Computed values

crystal & symmetry & case & functional & theoretical largest energy gap near the Fermi level [eV] & theoretical energy separation between the highest filled and lowest empty states [eV] \\
\hline
Sc2GaAlO6 & R3 & neutral O vacancy (site 2 of 2), 40-atom cell & DFT-HSE06 & 3.240 & 3.240 \\
RbLiTa2O6 & Pmm2 & - & DFT-r2SCAN & 2.678 & 2.678 \\